First-principles data

(2×1)-reconstructed Si(100) surface with each dimer atom capped by a single H, band of the symmetric C-H stretch of CH3 bonded to N (4 modes per cell) at the reacting site after the step Si-H* + HfCp(NMe2)3 → Si-Hf(C5H5)(NMe2)2* + HNMe2, cell covering 1.2 square nanometres / DFT (PBEsol) (remark: not checked against measurements; the product may have lower forms; rough, from few k-points) / IIR per cell (in-plane, x + y) 330 km/mol
hydroxylated (101) face of α-cristobalite SiO2 with 4.9 OH nm⁻² present as single silanols, band of the O-H stretch of weakly hydrogen-bonded OH bonded to Si (one mode per cell) at the reacting site before the step O-H* + GaMe3 → O-GaMe2* + CH4, cell covering 1.6 square nanometres / rev-vdW-DF2 (remark: not checked against measurements) / IR intensity per cell from the dynamic dipole normal to the surface 17 km/mol